First-principles data

At the r2SCAN+rVV10 level, the reaction CoCp(CO)2 → C7H4CoO2* + H* (by C-H scission; CoCp(CO)2 = dicarbonyl(cyclopentadienyl)cobalt) on clean Cu(111) (0.88 nm² cell) (remark: not checked against measurements) shows a reaction energy (from the separated reactants to the adsorbed products) of -1.15 eV.
At the transition-state theory on optB88-vdW//r2SCAN+rVV10 level, the reaction O-H* + Cu(hfac)2 → O-Cu(hfac)* + Hhfac (Cu(hfac)2 = bis(hexafluoroacetylacetonato)copper) on methylated amorphous SiO2 with 2.8 × 10¹⁴ Si-CH3/cm² and 1.4 × 10¹⁴ OH/cm² (SiOCH model) (2.90 nm² cell, gas at 10 Pa) (remark: r2SCAN+rVV10 missed its lab check on sticking probabilities; one patch of a glass that a learned potential made; the slab may have a lower form) shows a log10 of the net rate per site in s⁻¹, ignoring competing reactions (150 °C) of -2.3, a log10 of the net rate per site in s⁻¹, ignoring competing reactions (250 °C) of -0.8, a log10 of the net rate per site in s⁻¹, ignoring competing reactions (350 °C) of -1.1 and a log10 of the net rate per site in s⁻¹, ignoring competing reactions (450 °C) of -1.2.
According to transition-state theory on ωB97M-V//r2SCAN+rVV10, (cyclopentadienyl)trimethoxohafnium adsorbed on a full inhibitor layer of acetic acid (bound by AcOH + OH* → C2H3O2* + H2O; 6.7 per nm²), less one molecule per cell, on amorphous HfO2 with 6.7 OH per 100 Å² of surface (1.19 nm² cell, gas at 10 Pa) (remark: not checked against measurements; one patch of a glass that a learned potential made; with estimated vibrations) has a log10 of the equilibrium fractional coverage by the intact molecule, ignoring reactions (250 °C) of -5.0.
According to transition-state theory on rev-vdW-DF2//r2SCAN+rVV10, MoCl5 adsorbed on a full inhibitor layer of octylphosphonic acid (bound by OctPO3H2 → PC8H18O3* + ½ H2; 5.0 per nm²), less one molecule per cell, on bare TiN(100) surface (1.78 nm² cell) (remark: not checked against measurements; each molecule is taken to wait as the bound ion; the adsorbed precursor is ionized, so this holds only at about one per cell; with estimated vibrations) has a Arrhenius activation energy of molecular desorption (400 °C) of 1.11 eV, a log10 of the rate constant of molecular desorption in s⁻¹ (250 °C) of 6.2, a log10 of the rate constant of molecular desorption in s⁻¹ (400 °C) of 8.6 and a log10 of the rate constant of molecular desorption in s⁻¹ (550 °C) of 10.1.
According to r2SCAN+rVV10, the reaction [C8H18O3P]H* + MoCl5 → [C8H18O3P]MoCl4* + HCl at a full inhibitor layer of octylphosphonic acid (bound by OctPO3H2 → PC8H18O3* + ½ H2; 5.4 per nm²) on clean W(110) (1.48 nm² cell) (remark: not checked against measurements; from a constrained structure, not a true saddle; the adsorbed precursor is ionized, so this holds only at about one per cell) has an activation barrier (from the adsorbed state) of 3.22 eV.
At the r2SCAN+rVV10 level, bis(acetylacetonato)dioxomolybdenum adsorbed on a full inhibitor layer of (dimethylamino)trimethylsilane (bound by SiMe3(NMe2) + H* → SiC3H9* + C2H7N; 2.7 per nm²), less one molecule per cell, on amorphous Al2O3 with 7.2 OH per 100 Å² of surface (1.11 nm² cell) (remark: not checked against measurements; crowded by its periodic images; one patch of a glass that a learned potential made; the slab has a lower form) shows a molecular adsorption energy (negative if bound) of -1.57 eV.
According to transition-state theory on HSE06-D3(BJ)//r2SCAN+rVV10, the reaction C4H10O3P* + H2O → BuPO3H2 + OH* at a full inhibitor layer of butylphosphonic acid (bound by BuPO3H2 + OH* → PC4H10O3* + H2O; 3.4 per nm²) on amorphous MoO3 with an OH density of 4.1 nm⁻², as a model of native Mo oxide (1.46 nm² cell, gas at 10 Pa) (remark: r2SCAN+rVV10 missed its lab check on layers' densities and losses; from a constrained structure, not a true saddle; one patch of a glass that a learned potential made; with estimated vibrations) has a log10 of the net rate per site in s⁻¹, ignoring competing reactions (150 °C) of -6.7, a log10 of the net rate per site in s⁻¹, ignoring competing reactions (250 °C) of -4.8, a log10 of the net rate per site in s⁻¹, ignoring competing reactions (350 °C) of -3.5 and a log10 of the net rate per site in s⁻¹, ignoring competing reactions (450 °C) of -2.5.
According to rev-vdW-DF2//r2SCAN+rVV10, the reaction [C4H9S]* + Al(iBu)3 → iBu* + [C4H9S]Al(iBu)2 (Al(iBu)3 = triisobutylaluminium) at a full inhibitor layer of butanethiol (bound by BuSH → C4H9S* + ½ H2; 5.7 per nm²), less one molecule per cell, on clean Ru(0001) (1.57 nm² cell) (remark: not checked against measurements; a higher saddle may lie on the way; an inhibitor lifts off the surface, over an unknown barrier; an unconfirmed saddle) has a transition-state energy (relative to the separated reactants) of 1.60 eV and an activation barrier (from the adsorbed state) of 2.30 eV.
According to r2SCAN+rVV10, a full inhibitor layer of benzenethiol (bound by PhSH → C6H5S* + ½ H2) on clean Mo(110) (1.54 nm² cell, 2.0 molecules per nm²) has a work function of 3.71 eV.